{"compound": "interstitial C impurity at a Σ17 asymmetric high-angle grain boundary in bcc Mo (61.9°, (1 5̄ 5)/(7̄ 1̄ 1))", "system": "site ranked 3 of 64 by stability with a machine-learned interatomic potential (1 = most stable), 0.71 solute atoms/nm²", "method": "PBEsol + Landauer transport", "remark": "the same calculation in r2SCAN missed its lab check on pure metals' clean boundaries", "increase in resistance-area product over the clean boundary [fΩ m²]": -0.019, "specific resistance [fΩ m²]": 0.880, "R̄ (incident from (1 5̄ 5) grain) [%]": 51.0, "R̄ (incident from (7̄ 1̄ 1) grain) [%]": 53.5, "Landauer G/A [×10¹⁵ S/m²]": 0.5938}